| Formula | System | Method | Remark | NQCC C_Q for ¹⁷O [MHz] |
|---|---|---|---|---|
| amorphous InGaZnO4 (a-InGaZnO4) | O atom (bonded to 1 In, 1 Ga and 2 Zn; 2.85 Å from the defect) at an O vacancy holding one H (charge -1; as H on metal; the missing O was bonded to 2 In, 1 Ga and 1 Zn; nearest metals Zn at 1.6 Å, Ga at 2.2 Å, In at 2.4 Å, Ga at 3.1 Å and In at 3.3 Å) | LAK on r2SCAN geometries | such values missed their lab check; a learned potential made the glass; metals trap two of the electrons, and in HSE06 such forms are almost never as stable as charge +1 | 2.50 |